Simulation summary

PBEsol+SOC predicts that CoTi2S3 (P6322, #182) (remark: not the ground state; doubtful: it includes the strain energy of another functional's geometry) has a mixing energy relative to TiS and CoS in the P63/mmc structure of 138.0 meV atom⁻¹.